First-principles data

Q: What does rev-vdW-DF2 give for Ta(CH3)(NH)Cl2(ads) on nitrogen-terminated ε-TaN(10-11) (remark: some starts fell apart, so it may be short-lived)?
A: The longest tantalum-chlorine bond length in the adsorbate is 2.50 Å, the Ta–N bond length in the adsorbate is 2.06 Å and the N–H bond length in the adsorbate is 1.03 Å.